First-principles data

When Ba2SrCu6Al3 [C2/m] is calculated with DFT-PBEsol, the E_f is -0.19 eV per atom.
When Ba3SrCa2S6 [Cm] is calculated with DFT-r2SCAN (remark: doubtful), the electron band mass is 0.44 mₑ.
When GaAl2N2P [Cm] ((100) plane strained biaxially by -1.2%) is calculated with DFT-PBEsol, the lowest q = 0 optical phonon frequency ν_opt (minus sign if imaginary) is 154.5 cm^-1.
When ordered KBr0.5Cl0.5 [Cmmm] is calculated with HSE06+BSE, the binding energy of the lowest zero-momentum exciton is 1.609 eV, the photon energy of the first optically allowed exciton resonance is 3.909 eV and the n(589 nm) with excitonic effects is 1.610.